Formula	System	Theory	Remark	Result
oxygen vacancy in amorphous indium–gallium oxide (In:Ga atomic ratio 1:1)	Fermi energy at E$_{C}$, chemical potential set by ½O$_{2}$	HSE06	a learned potential made the glass; not checked against measurements	standard deviation over samples of the formation energy at the most stable site, charge +2 0.20 eV; standard deviation over samples of the formation energy at the most stable site, charge 0 0.21 eV
NH$_{2}$* + O* → NH* + OH* on Si-terminated NiSi$_{2}$(111)	-	RPBE//rev-vdW-DF2	-	barrier height from the separately adsorbed reactants 0.47 eV